Formula	Space group	System	Functional	Remark	Result
BaNbO3	#166	-	r²SCAN+rVV10	-	calculated E_gap 0.0 eV
Cs2YAuBi2	Ibam	-	DFT-r2SCAN	-	density ρ 6.23 g/cm³; decomposition energy (negative if stable) 133 meV atom⁻¹; cohesive energy 2.86 eV atom⁻¹
Na2MgZnP2	#33	-	at 0 K, r²SCAN	-	maximum r_ij^S 2.35 pm/V; clamped Pockels figure of merit n³r maximised over direction 48.1 pm/V; maximum clamped n³r/ε (ε along the applied field) 2.73 pm/V
CaLaNb2O3N3	#6	-	DFT-HSE06	-	total magnetic moment per atom 0.0 μ_B/atom
Hf6Ga2O	#225	-	DFT-r2SCAN	-	average volume per atom 18 Å³ per atom
MgFe2PdO6	#33	-	r²SCAN+U	-	compression modulus 141 GPa
LiZr2RhIrCuSn2	#115	-	Boltzmann equation in r²SCAN+rVV10	-	ratio of coherence conductivity κ_c to total lattice thermal conductivity κ_L at 300 K (BTE with the r2SCAN functional) 15.12 %; average phonon broadening relative to mode frequency at 300 K from the BTE with the r2SCAN functional 4.56 %
Zr4Mo	I4/m	-	DFT-r2SCAN	-	photon-energy span of the hyperbolic band 0.00 eV; C*_ab 1; CIE 1976 lightness (L*) 78; a* (+ red, − green) -1; CIELAB b* 0.0; minimum plasma energy over polarizations 4.01 eV
Ti2SnO6	#162	-	DFT-HSE06	-	calculated E_g^dir 3.96 eV
K8Ba4Y4Se11SI3Br	#6	-	DFT-r2SCAN	-	average volume per atom 33 Å³ per atom
Cs2Rb3NaTa2O8	#146	-	PBE0	-	calculated E_g^dir 5.52 eV; density ρ 4.52 g/cm³; decomposition energy (negative if stable) 52 meV atom⁻¹
Ni2MnSeS2	#194	-	r²SCAN with the gap of HSE06, with independent particles	-	extinction coefficient κ of the film at a wavelength of 193 nm 1.42; film n at 193 nm 2.26
Cu4Al4Si7P12Se4	P-4	-	MPB, on r²SCAN with the gap of HSE06	-	min. pitch of two adjacent waveguides operating at 1310 nm 1027 nm
Bi2GaAsTe6	#148	-	r²SCAN+rVV10	-	r2SCAN Boltzmann-transport lattice thermal conductivity κ_l along the best-conducting direction at 300 K 1.80 W m-1 K-1
MgTeS3	P63	-	r²SCAN+rVV10	-	elastic shear modulus 21 GPa; modulus of elasticity 50 GPa
Ti3WIr4	#139	-	DFT-r2SCAN	-	average volume per atom 15 Å³ per atom
LiCaCuSiS4	Pc	-	DFT-r2SCAN	-	density ρ 2.73 g/cm³; decomposition energy (negative if stable) 36 meV atom⁻¹; cohesive energy 4.25 eV atom⁻¹
AcCoC2	#76	temperature: 300	Boltzmann equation in r²SCAN+rVV10	-	r2SCAN BTE lattice thermal conductivity at 300 K, averaged over x, y and z 10.71 W m-1 K-1; r2SCAN BTE phonon thermal conductivity κ_ph in the direction of poorest heat conduction at 300 K 9.43 W m-1 K-1; ratio of maximum to minimum directional lattice thermal conductivity at 300 K from the Boltzmann transport equation with the r2SCAN functional 1.20; average phonon broadening relative to mode frequency at 300 K from the BTE with the r2SCAN functional 1.02 %; ratio of coherence conductivity κ_c to total lattice thermal conductivity κ_L at 300 K (BTE with the r2SCAN functional) 1.29 %
BeAs2	#15	-	MPB, on r²SCAN with the gap of HSE06	-	min. pitch of two adjacent waveguides operating at 1550 nm 1024 nm
HgZnSi2As3P	P1	-	r²SCANh	-	total (electronic + ionic) dielectric constant 14
Na2AgAl4Si2	P4/nmm	-	DFT-r2SCAN	-	elastic shear modulus 30 GPa; modulus of elasticity 76 GPa
ErCl3	#87	-	r²SCAN+rVV10	4f moments left out	total magnetic moment per atom 0.0 μ_B/atom
ScSbO3	#62	-	DFT-r2SCAN	-	average volume per atom 13 Å³ per atom
CaSn4Te5	#166	-	r²SCAN+rVV10	-	enthalpy of formation -0.6 eV atom⁻¹
Ge2Te3	#148	-	r²SCAN+rVV10	-	calculated E_gap 0.9 eV
Pt5P5HS5Cl2	#9	-	DFT-r2SCAN	-	elastic shear modulus 24 GPa; modulus of elasticity 59 GPa
Mg2SeS	#115	temperature: 300	DFT-HSE06	-	phonon thermal conductivity in the direction of highest conductivity at 300 K from HSE06 Boltzmann transport calculations 21.34 W m-1 K-1; mean phonon thermal conductivity κ_ph at 300 K for isotopically pure material (Boltzmann transport, HSE06) 21.10 W m-1 K-1; relative contribution of four-phonon processes to the scattering of heat-carrying modes at 300 K, from the Boltzmann transport equation with HSE06 10.3 %; phonon mean free path at which the normalized cumulative κ_L reaches 0.5 (BTE with HSE06, T = 300 K) 100.8 nm; κ_L along a at 300 K (HSE06, BTE) 21.34 W m-1 K-1; κ_ph,b (300 K, HSE06 BTE) 21.34 W m-1 K-1
Be5ZnAs2Se3	#20	-	r²SCAN+rVV10	-	enthalpy of formation -0.6 eV atom⁻¹
Rh3In3Ge4	Im-3m	-	DFT-r2SCAN	-	elastic shear modulus 49 GPa; modulus of elasticity 130 GPa
MgSnAsP	#33	-	DFT-r2SCAN	-	average volume per atom 26 Å³ per atom
MnAl2O4	#62	-	Boltzmann equation in r²SCAN+U	without scattering by spins	κ_L,max/κ_L,min at 300 K from the r²SCAN+U phonon BTE 2.14; smallest eigenvalue of the κ_lat tensor (r2SCAN+U, T = 300 K) 4.50 W m-1 K-1; κ_l,avg (300 K, phonon BTE, r2SCAN+U) 7.92 W m-1 K-1
Ni2Cu8Al	#139	-	DFT-r2SCAN	-	total magnetic moment per atom 0.0 μ_B/atom